At the PBEsol level, 2H-SiC (P63mc) (started as wurtzite) shows an energy difference ΔE with respect to the P3m1 phase of 3.19 meV/atom.